Q: What does PET-OMat, quasi-harmonic to first order (on a structure that the potential relaxed and DFT didn't) give for PaRe₂ in #141?
A: The MLIP-predicted CLTE at T = 300 K, averaged over the three axes is 3.6 ×10⁻⁶ K⁻¹, the MLIP-predicted mode-averaged Gruneisen parameter at T = 300 K is 1.10, the linear thermal expansion coefficient along the a axis at 300 K from a machine-learning potential is -16.7 ×10⁻⁶ K⁻¹, the MLIP-predicted axial thermal expansion coefficient αb at 300 K is -16.7 ×10⁻⁶ K⁻¹ and the thermal expansion coefficient along the c axis at 300 K from a machine-learned potential is 44.3 ×10⁻⁶ K⁻¹.

Q: What does r²SCAN give for Ba(SCN)₂ in #12?
A: The magnetic moment per atom is 0.00 μ_B/atom.

Q: What does r²SCAN give for elpasolite K₂NaCuF₆?
A: The formation energy is -2.60 eV per atom.

Task: estimate the r²SCAN, averaged at 300 K result for BiSCl in #62.
Answer: direction-averaged hole mass 1.90 m_0

Task: estimate the HSE06 result for Sr₂GaTaO₆ in #87.
Answer: calculated band gap 5.74 eV

Task: estimate the r²SCAN+rVV10 result for GeO₂ in #140.
Answer: magnetic moment per atom 0.00 μ_B/atom

Q: What does r²SCAN give for RbPdP in P4/nmm (remark: relaxed again to a c axis 7% longer than its try's)?
A: The resistivity ρ at 300 K is 73.7 μΩ cm.

Q: What does PBEsol give for Zr₃Si₂ in #127?
A: The magnetic moment per atom is 0.00 μ_B/atom.

Q: What does r²SCAN give for ZrVO₃(PO₄) in #147?
A: The high-frequency dielectric constant is 3.14, the lowest optical phonon frequency is 28 cm⁻¹, the highest phonon frequency at Γ with the non-analytical term correction is 1174 cm⁻¹, the maximum principal refractive index n_max is 1.77 and the largest principal value of Z*(Zr) is 7.57 e.

Q: What does r²SCAN+rVV10 give for KNbB₂O₆ in #31 (no spin)?
A: The calculated minimum vertical gap between the valence and conduction bands is 4.06 eV.

Q: What does r²SCAN+rVV10 give for LiSCN in #63 (remark: without LO-TO splitting)?
A: The maximum zone-center phonon frequency (no LO-TO splitting) is 2097 cm⁻¹.

Q: What does r²SCAN, for the best-conducting or the mean polarisation give for Sc2PdPt in Fm-3m (remark: above a zero of ε1 at 2.58 eV that is too damped to count)?
A: The lowest plasmon energy ħω_p (highest-conductivity or averaged polarization) is 11.01 eV.

Q: What does r²SCAN give for Li₂SrHfF₈ in #82?
A: The electronic part of the relative permittivity at the r²SCAN level is 2.22.

Q: What does r²SCAN give for Rb₆Na₂Sb₂S₉ in #164?
A: The calculated band gap is 1.36 eV.

Q: What does r²SCAN give for KCuBeCl₄ in #82 (remark: without LO-TO splitting)?
A: The maximum zone-center phonon frequency (no LO-TO splitting) is 521 cm⁻¹.

Task: estimate the r²SCAN result for KNaPb₂O₃ in #155.
Answer: formation energy -1.39 eV per atom